{"compound": "rhombohedral PtNiO2", "space_group": "R-3m, #166", "system": "(11-20) facet, 5.7 Å slab", "method": "DFT (PBEsol)", "remark": "not the ground state", "average nearest-neighbour interatomic distance [Å]": 1.901, "film thickness measured between the outermost atomic centers [Å]": 4.298, "shortest interatomic contact [Å]": 1.877}
{"compound": "ErTiGe", "system": "(001) film, about 8 Å thick, with Y for the outermost Er", "method": "PBEsol+DMFT", "max. long-lived d moment (PM state) [Bohr magnetons]": 0.384, "max. d-shell μ_inst [Bohr magnetons]": 1.661, "mass enhancement m*/m": 1.381}
{"compound": "half-Heusler TiPtGe", "space_group": "F-43m, #216", "system": "Lu_Pt, 25% Lu-doped", "method": "BLYP", "remark": "doubtful: the moment doesn't fit the electron count, so bands are partly filled on this k-mesh", "net spin magnetisation per cell [Bohr magnetons]": 0.812, "largest single-site spin moment (m_max) [Bohr magnetons]": 0.155}
{"compound": "rhombohedral LuH2Br", "space_group": "R-3m, #166", "system": "2D form, layer count 2", "method": "HSE06+D3", "electron affinity [eV]": 2.80}
{"compound": "Rh8In", "space_group": "I4/mmm", "system": "(110) surface, 11.5 Å film", "method": "r²SCAN+rVV10", "vacuum work function [eV]": 5.05}
{"compound": "AlGeO3", "space_group": "P-31m", "system": "(10-10) surface, 16.8 Å film", "method": "MS-PBEl", "ionization potential [eV]": 6.59}
{"compound": "tetragonal Y2Ge3N4O3", "space_group": "P-42_1m, #113", "system": "(100) facet, 3.9 Å slab", "method": "HSE06 hybrid DFT", "computed minimum direct band gap [eV]": 2.989}
{"compound": "trigonal Sn4S3SeTe4", "space_group": "P3m1, #156", "system": "Bi_Sn (site 1 of 4), substituted fraction x = 1/12", "method": "rev-vdW-DF2", "near-Fermi-level density of states (DOS, window half-width ≈ 0.4 eV) [states/eV per atom]": 0.357}
{"compound": "trigonal barium nitride hydride", "space_group": "P-3m1, #164", "system": "(11-20) facet, 7.7 Å slab", "method": "WC", "remark": "doubtful: it includes the strain energy of another functional's geometry", "specific surface energy [J/m2]": 0.48}
{"compound": "NpH2", "space_group": "Fm-3m", "system": "(111) surface, 11.8 Å film", "method": "PBEsol+SOC", "remark": "not the ground state; doubtful: differences from other cells or methods may come from unequal k-meshes, smearings or other settings", "near-Fermi-level density of states (DOS, window half-width ≈ 0.2 eV) [states/eV per atom]": 1.450, "largest single-site spin moment (m_max) [Bohr magnetons]": 3.495, "maximum absolute m_orb over all atomic sites [Bohr magnetons]": 2.895}
{"compound": "rhombohedral InGaO2", "space_group": "R-3m, #166", "system": "(11-20) facet, 7.5 Å slab", "method": "SevenNet-0 (machine-learned potential)", "specific surface energy [J/m2]": 0.62}
{"compound": "hexagonal Ba2Zn2SiSn", "space_group": "P-6m2, #187", "system": "(11-20) facet, 6.7 Å slab", "method": "r2SCAN meta-GGA", "specific surface energy [J/m2]": 0.79}
{"compound": "tetragonal CoNi3Cu4", "space_group": "P4mm, #99", "method": "rVV10", "near-Fermi-level density of states (DOS, window half-width ≈ 0.4 eV) [states/eV per atom]": 0.885, "DOS spin polarization near EF [%]": -51.78, "largest single-site spin moment (m_max) [Bohr magnetons]": 1.589}
{"compound": "tetragonal Ti2TaZn", "space_group": "P4/mmm, #123", "system": "(110) facet, 6.8 Å slab", "method": "DFT (PBEsol)", "remark": "doubtful: the cells may differ in a second way, such as a distortion that only some of them made, so their differences needn't come from the stated change", "vacuum work function [eV]": 4.45}
{"compound": "Nb2WMo", "system": "(110) slab, slab thickness of about 9 Å", "method": "DFT (PBEsol)", "vacuum work function [eV]": 4.60}
{"compound": "hexagonal SrAuAs", "space_group": "P-6m2, #187", "system": "(11-20) facet, 8.9 Å slab", "method": "WC", "remark": "doubtful: it includes the strain energy of another functional's geometry", "specific surface energy [J/m2]": 0.98}